Simulation summary

[r2SCAN+SOC] ErCo2Si2 [I4/mmm], Al substituting for Si, 25% Al: density of electronic states g(E) within roughly 0.4 eV on either side of the Fermi level = 0.821 states/eV per atom, total spin moment per cell = 5.968 Bohr magnetons, max. atomic spin moment ms = 2.882 Bohr magnetons, largest magnitude of the atomic orbital moment μL = 0.959 Bohr magnetons
[r²SCAN] orthorhombic LaTiO3 [Pnma], Sn substituting for Ti, 1 in 8 (remark: doubtful: the cells may be in different spin or electronic states, so their differences needn't come from the stated change): density of electronic states g(E) within roughly 0.4 eV on either side of the Fermi level = 0.509 states/eV per atom
[BEEF-vdW] Ge7C [Pmm2, #25], Al(Ge) (site 1 of 5), 1 out of 56: density of electronic states g(E) within roughly 0.4 eV on either side of the Fermi level = 0.089 states/eV per atom
[HSE06] PdPt8CaSr2 [C2/m, #12]: density of electronic states g(E) within roughly 0.4 eV on either side of the Fermi level = 0.486 states/eV per atom
[BLYP] AlIn2 [C2/c, #15], Ga(Al), 1 out of 8: density of electronic states g(E) within roughly 0.4 eV on either side of the Fermi level = 0.404 states/eV per atom
[HSE06] PdRu5Zr6 [C2/m, #12], Nb(Zr) (14-fold site), 1 out of 12: density of electronic states g(E) within roughly 0.4 eV on either side of the Fermi level = 0.385 states/eV per atom
[r2SCAN+rVV10] Ni3Mg2Si Laves phase, neutral N(i), cell size N_atoms = 24: density of electronic states g(E) within roughly 0.4 eV on either side of the Fermi level = 0.431 states/eV per atom
[PBEsol+SOC] 1T-vanadium disulfide: density of electronic states g(E) within roughly 0.4 eV on either side of the Fermi level = 0.644 states/eV per atom, max. atomic spin moment ms = 0.500 Bohr magnetons, largest magnitude of the atomic orbital moment μL = 0.005 Bohr magnetons
[r²SCAN] CuAu5Mn [P4/mmm, #123], neutral C(i), cell size N_atoms = 28: density of electronic states g(E) within roughly 0.4 eV on either side of the Fermi level = 0.312 states/eV per atom, near-EF spin polarization = -3.08 %, total spin moment per cell = 17.37 Bohr magnetons, max. atomic spin moment ms = 4.436 Bohr magnetons
[HISS] ordered Ge0.5Si5.5C [Cm, #8], neutral V(Si) (site 11 of 11), cell size N_atoms = 28: density of electronic states g(E) within roughly 0.4 eV on either side of the Fermi level = 0.072 states/eV per atom
[r2SCAN+SOC] Ga6AuPd5Mg3Ca3 [P31m, #157], well-separated dopants: density of electronic states g(E) within roughly 0.4 eV on either side of the Fermi level = 0.375 states/eV per atom
[r2SCAN+D3(BJ)-ATM+SOC] SnZnY [P63/mmc, #194], Ca(Y) (next to 6 Zn), 1 out of 12: density of electronic states g(E) within roughly 0.4 eV on either side of the Fermi level = 0.141 states/eV per atom
[HSE12s] Zn6CuRh [Pmm2, #25]: density of electronic states g(E) within roughly 0.4 eV on either side of the Fermi level = 0.242 states/eV per atom
[MS0] Pb2FeLiO6 [R3, #146], neutral Pb(Fe), cell size N_atoms = 40: density of electronic states g(E) within roughly 0.4 eV on either side of the Fermi level = 0.107 states/eV per atom, near-EF spin polarization = -32.61 %, total spin moment per cell = 2.942 Bohr magnetons, max. atomic spin moment ms = 0.998 Bohr magnetons
[r²SCAN] HfW4O12 [I4/mmm], Mo substituting for W, 1 in 16: density of electronic states g(E) within roughly 0.4 eV on either side of the Fermi level = 0.290 states/eV per atom
[PBEsol] Cd2ZnCo6Si3 [Cmmm, #65] (remark: doubtful: it relaxed to a cell whose proportions differ from the given one's by over 8%): density of electronic states g(E) within roughly 0.4 eV on either side of the Fermi level = 0.644 states/eV per atom, G_VRH = 92.32 GPa, VRH-averaged elastic modulus E = 237.7 GPa, ω_max(Γ) of the simulation cell = 403.1 cm^-1, mixing energy relative to Co2ZnSi and Co2CdSi in the P4/mmm structure = 13.50 meV per atom, Poisson's ratio (Voigt–Reuss–Hill average) = 0.287
[WC] ZrSi2 [P21/m]: density of electronic states g(E) within roughly 0.4 eV on either side of the Fermi level = 0.295 states/eV per atom
[r²SCAN] Hf5Sb3 [Fmmm, #69]: density of electronic states g(E) within roughly 0.4 eV on either side of the Fermi level = 0.431 states/eV per atom
[r²SCAN] ScNi7 [P-6m2], Pd substituting for Ni (site 3 of 3), 1 in 21: density of electronic states g(E) within roughly 0.4 eV on either side of the Fermi level = 1.066 states/eV per atom, near-EF spin polarization = -67.00 %, total spin moment per cell = 10.1 Bohr magnetons, max. atomic spin moment ms = 0.751 Bohr magnetons
[r2SCAN+rVV10] Ir7Si [Fm-3m, #225]: density of electronic states g(E) within roughly 0.4 eV on either side of the Fermi level = 0.734 states/eV per atom
[HSEsol] Ta2WMo2Si3 [C2/c], neutral W-on-Ta antisite, 32-atom cell: density of electronic states g(E) within roughly 0.4 eV on either side of the Fermi level = 0.366 states/eV per atom
[r²SCAN] W4VO12 [I4/mmm, #139], neutral vanadium antisite on the W site, cell size N_atoms = 34 (remark: doubtful): density of electronic states g(E) within roughly 0.4 eV on either side of the Fermi level = 0.244 states/eV per atom, near-EF spin polarization = 32.54 %, total spin moment per cell = 6.392 Bohr magnetons, max. atomic spin moment ms = 1.877 Bohr magnetons
[PBEsol] In2Cu9Mg [C2/m, #12], neutral C(i), cell size N_atoms = 36: density of electronic states g(E) within roughly 0.4 eV on either side of the Fermi level = 0.341 states/eV per atom
[HISS] Pt6Y2P [C2/m, #12]: density of electronic states g(E) within roughly 0.4 eV on either side of the Fermi level = 0.272 states/eV per atom